Computed values

[r²SCAN shifted to the HSE06 gap + SOC] C10H10Br6N2O2U (P-1, #2): direct absorption onset at α = 1 μm⁻¹ = 3.46 eV, calculated optical absorption onset relative to Eg = 0.05 eV, direct absorption onset at α = 10 μm⁻¹ = 4.38 eV, direct absorption coefficient at 589 nm = 0.00 per μm, ideal solar cell efficiency for a 0.5 μm thick absorber with direct absorption only = 1.4 %
[r²SCAN+U] K3U2NpO9 (P-3m1, #164): average Bader volume per K atom = 18.4 Å³, average Bader volume per U atom = 15.3 Å³, average Bader volume per Np atom = 15.0 Å³, average Bader volume per O atom = 15.3 Å³
[DFT (r2SCAN)] Sr3Rh4Al12 (P63/mmc, #194): ħω_p = 2.09 eV, Fermi-surface rms average of vF = 3.22 ×10⁵ m/s, figure of merit ρ0λ = 42.0 ×10⁻¹⁶ Ω m², minimum plasma energy ħω_p = 1.37 eV, largest principal value of ωp = 2.36 eV, ρλ product along the best axis = 34.0 ×10⁻¹⁶ Ω m²
[DFT (r2SCAN)] Sc3P (Pnma, #62): imaginary part of the interband dielectric function at 0.5 eV = 44, imaginary part of the interband dielectric function at 0.75 eV = 37, imaginary part of the interband dielectric function at 1 eV = 36, imaginary part of the interband dielectric function at 1.25 eV = 23, imaginary part of the interband dielectric function at 1.5 eV = 23, imaginary part of the interband dielectric function at 2 eV = 14
[DFT (r2SCAN)] Ca3Cu4Sn4 (Immm): average Bader volume per Ca atom = 14.2 Å³, average Bader volume per Cu atom = 18.0 Å³, average Bader volume per Sn atom = 30.3 Å³
[DFT (r2SCAN)] Heusler YbPd2Sn: mean Bader effective charge QB of Yb = 1.47 e, mean Bader effective charge QB of Pd = -0.79 e, mean Bader effective charge QB of Sn = 0.12 e
[DFT (r2SCAN)] IrPd5Al6 (Immm): elastic stiffness constant C11 = 287 GPa, elastic stiffness constant C12 = 163 GPa, elastic stiffness constant C13 = 92.3 GPa, elastic stiffness constant C22 = 214 GPa, elastic stiffness constant C23 = 164 GPa, elastic stiffness constant C33 = 286 GPa
[r²SCAN+U] Na14Fe2O9 (P-1, #2): magnetic ordering (Curie) temperature = 2.9 K, magnetic transition temperature (MFA) = 3.9 K, Curie-Weiss temperature θCW = 3.9 K, bandwidth of spin-wave excitations = 0.80 meV, magnon stiffness constant D = 2.9 meV Å², exchange stiffness parameter = 0.03 pJ/m
[DFT (r2SCAN)] Au4Zn3 (I4/mmm, #139): D(EF) = 0.28 per eV per atom
[DFT (r2SCAN)] YPd3Au4 (Immm, #71): ε′(633 nm) = 1.6, imaginary part of the dielectric function at 633 nm = 18
[r²SCAN + SOC] C22H12N4 (P-1, #2): energy separation of the spin-split valence bands = 0.00 meV, α (VB spin splitting) = 0.00 eV Å, spin-orbit-induced spin splitting in the conduction band = 0.00 meV, spin-splitting parameter α of the conduction band = 0.00 eV Å
[r²SCAN+rVV10] GeNb2Te4 (P21/c): incompressibility = 39 GPa
[r²SCAN+rVV10] argentic nitrate (P21/c, #14): pressure derivative of the band gap = 16.6 meV/GPa, calculated band-gap deformation potential dE_g/d ln V = -0.46 eV, calculated dE_g^dir/d ln V = 0.02 eV, logarithmic volume derivative of the magnetic moment = 0.05, K = 27.5 GPa
[DFT (r2SCAN)] CaScHfPt2 (I-4m2): G = 29.3 GPa, modulus of elasticity = 80.5 GPa, Poisson's ratio = 0.37, density = 9.65 g/cm³, K = 106 GPa, universal elastic anisotropy index = 0.32
[r²SCAN+rVV10] Cs2RhCl4F2 (C2/m): formation energy from the elements = -1.85 eV per atom
[DFT (r2SCAN)] CaSnGeO5 (C2/c, #15): electron density-of-states effective mass = 0.36 m_e, conduction-band effective DOS at 300 K = 5.4e+18 per cm³, spacing of the two lowest CBs = 2.66 eV, mh = 3.7 m_e, valence band DOS mass = 8.5 m_e, NV (300 K) = 6.2e+20 per cm³